First-principles data

Within r2SCAN, Mg5CuAu6 (space group Immm) is found to have a V/N of 16.9 Å^3/atom.